formula; case; theory; remark; infrared intensity per cell for polarization perpendicular to the surface [km/mol]
α-cristobalite SiO2(101) with 4.9 single silanols per nm²; band of the bend of OH bonded to Si (2 modes per cell) at the reacting site after the step O-H* + Si(nPr)Cl3 → O-Si(nPr)Cl2* + HCl, 1.6 nm² cell; rev-vdW-DF2; "not checked against measurements; the product may have lower forms; less sure, as it couples to atoms that were held"; 140